DFT results

## Ti<sub>2</sub>TeSe<sub>6</sub> (C2/m), 2D form, 1 layer
MS-B86bl results
ionization potential (IP): 5.30 eV

## Cr2GaSe4 (Fd-3m), neutral Ar interstitial, 28-atom cell
r2SCAN meta-GGA results
DOS within ~0.4 eV of E<sub>F</sub>: 0.227 states/eV per atom
spin polarization around the Fermi energy: 66.56 %
net magnetic moment of the simulation cell (spin only): 25.41 Bohr magnetons
highest spin magnetic moment among all atomic sites: 3.273 Bohr magnetons

## AuSbTe (C2/c), (110) facet, 4.2 Å film
HSE06 hybrid DFT results
electron affinity (EA): 3.77 eV

## MoWTa<sub>2</sub>C<sub>4</sub> (P3m1), niobium replacing tantalum (Nb<sub>Ta</sub>) (site 1 of 2), 1 in 8
vdW-DF3-opt2 results
remark: doubtful: it includes the strain energy of another functional's geometry
substitutional energy: 0.08 eV

## Sr2CaGa2P4 (P1)
r2SCAN+D3(BJ) results
harmonic mean of the directional hole effective masses: 0.347 mₑ

## MgInVO4 (Imma), Pb substituting for In, 1 in 4
OFR2 results
remark: doubtful: it includes the strain energy of another functional's geometry
substitutional energy: 1.98 eV

## W<sub>6</sub>TaTi (P4/mmm), vanadium replacing tantalum, 1 in 4
r2SCAN meta-GGA results
length of lattice vector a: 4.479 Å
lattice parameter c: 6.338 Å
average distance from the impurity site to the 8 nearest atoms: 2.715 Å
relative change in volume per atom: -0.849 %

## Ni<sub>5</sub>V (Cmmm), (100) facet, 7.0 Å film
HSE06 hybrid DFT results
vacuum work function: 4.73 eV